Formula, Case, Functional, Result
polar orthorhombic (Pca21) ZrO2 with C on 6.25% of the cation sites, "stress-free, one quasi-random Zr30C2O64 cell", r²SCAN+rVV10, average effective coordination number of C 3.0; average bond length l_av of C 1.289 Å; average effective coordination number of Zr 6.6; average bond length l_av of Zr 2.141 Å; average effective coordination number of O 3.1; average bond length l_av of O 2.056 Å
monoclinic P21/c HfO2 doped with 12.5% C on the cation sites, "fully relaxed, single Hf28C4O64 SQS", r²SCAN+rVV10, average effective coordination number of C 3.0; average bond length l_av of C 1.288 Å; average effective coordination number of Hf 6.3; average bond length l_av of Hf 2.109 Å; average effective coordination number of O 2.8; average bond length l_av of O 1.949 Å